r²SCAN predicts that CuScTe₂ (R3m) has a net spin moment of 0.00 Bohr magnetons per atom.
r²SCAN+rVV10 gives AgInSeS (I2₁2₁2₁) a net spin moment of 0.00 Bohr magnetons per atom.
r²SCAN predicts that AlB2-type ZrB2 (P6/mmm) has a net spin moment of 0.00 Bohr magnetons per atom.
GGA-PBEsol predicts that SrAgBi (P6₃/mmc) has a net spin moment of 0.00 Bohr magnetons per atom.
r²SCAN gives BaCu₃Ga₂ (Cmcm) a net spin moment of 0.00 Bohr magnetons per atom.
r²SCAN predicts that La₇Pt₃ (P6₃mc) has a net spin moment of 0.00 Bohr magnetons per atom.
r²SCAN predicts that NaNiIO₆ (P312) has a net spin moment of 0.00 Bohr magnetons per atom.
r²SCAN predicts that LuMoO₄ (C2/c) has a net spin moment of 0.00 Bohr magnetons per atom.
r²SCAN+U predicts that Zn₂V₄O₉ (C2/c) (remark: the magnetic order is undecided) has a net spin moment of 0.00 Bohr magnetons per atom.
r²SCAN predicts that YCu₃Te₃ (R3̄) has a net spin moment of 0.00 Bohr magnetons per atom.
r²SCAN predicts that Y₂MgIr₂ (Immm) has a net spin moment of 0.00 Bohr magnetons per atom.
r²SCAN+rVV10 gives MgZn2Se3 (Cmc21) a net spin moment of 0.00 Bohr magnetons per atom.
r²SCAN gives Ti(CO₃)₂ (Pa3̄) a net spin moment of 0.00 Bohr magnetons per atom.
r²SCAN predicts that RbCa(CO₃)F (P6̄2m) has a net spin moment of 0.00 Bohr magnetons per atom.
HSE predicts that CuGeAsSe (Pca2₁) has a net spin moment of 0.00 Bohr magnetons per atom.
r²SCAN predicts that PbCd6O8 (Fm-3m) has a net spin moment of 0.00 Bohr magnetons per atom.